First-principles data

formula	symmetry	case	functional	density of states within about 0.2 eV of the Fermi level [states/eV per atom]
W5Cr	C2/m	(100) surface, 9.3 Å film	MS-B86bl	0.697
CoIn2	-	(101) film, about 8 Å thick	DFT-LDA	0.894